First-principles data

According to ωB97X-D3(BJ), an intermediate formed when WOF4 undergoes gas-phase ligand exchange with AlI3 to yield WOF3I and AlFI2 (singlet, with both the old and the new bonds, off the path) has an aluminum–fluorine distance for the bond that the reaction forms of 1.83 Å and a Mayer bond order for the aluminum–fluorine bond established in the course of the reaction of 0.57.
At the ωB97X-D3(BJ) level, the product adduct in the gas-phase ligand-exchange reaction of ReF6 with Al(C2H5)3 to give Re(C2H5)F5 and Al(C2H5)2F (doublet) shows an aluminum–fluorine distance for the bond that the reaction forms of 1.84 Å and a Mayer bond order for the aluminum–fluorine bond established in the course of the reaction of 0.54.